DFT results

Compound & Space group & Method & Mean atomic volume [Å³/atom] \\
\hline
Mg3Zn12SiTe16 & I-4m2 & r2SCAN & 30.0 \\
Y7CdZr8N16 & P-1 & r2SCAN & 13.1 \\
Sr15SnGe16O48 & I4mm & r2SCANh & 10.9 \\
PtSc6S4 & Cmcm & r2SCAN & 18.7 \\